Compound  Space group  Theory  Computed band gap with spin-orbit coupling [eV]  measured
Hf$_2$VNi$_2$Pd$_2$As$_4$  Pm  r2SCAN  0.00  -
Ba$_3$Au$_2$Zn$_2$Sb$_4$  P-3m1  HSE06  0.00  -
Mg$_2$Ir$_5$SiB$_2$  P4/mbm  r2SCAN  0.00  -
Ti$_4$InBiN$_2$  P-6m2  r2SCAN  0.00  -
Ta$_4$Mn$_3$Co  Pmmm  r2SCAN  0.00  -
Ba$_6$PdPtAg$_2$  P2$_1$/c  r2SCAN  0.00  -
Cs$_2$ScU$_3$O$_{12}$  R-3m  r2SCAN  0.00  -
ScHfCuGa  F-43m  r2SCAN  0.00  -
PtBiAs  P213  HSE06  0.00  -
Hf$_2$Al$_3$Ge$_2$  C2/m  r2SCAN  0.00  -
Ba2Au3Sn  Imm2  r2SCAN  0.00  -
Ni$_2$PtAl  I-4m2  r2SCAN  0.00  -
IrZn$_2$  Cmcm  r2SCAN  0.00  IrZn2 (phase not stated): band gap 0 eV (a metal, no gap)
Ti3SnC  Cmcm  r2SCAN  0.00  -
Sc$_3$MnPt$_4$  P4/mmm  r2SCAN  0.00  -
LaNiSb  P-6m2  r2SCAN  0.00  -
Pt$_3$As$_2$  C2/c  HSE06  0.00  -
Sc$_2$GaBi  Cmcm  r2SCAN  0.00  -
Ba$_4$La$_3$YTe$_8$  R-3m  HSE06  0.00  -
Cs$_2$Np$_2$PuTe$_6$  C2/m  r²SCAN+rVV10  0.00  -
HfZrZn$_2$Al  Amm2  r2SCAN  0.00  -
CaAu$_6$In  Pm-3  r2SCAN  0.00  -
Sr$_3$AuZn  Pmmn  r2SCAN  0.00  -
Ag5InTe6  C2/m  r²SCAN+rVV10  0.00  -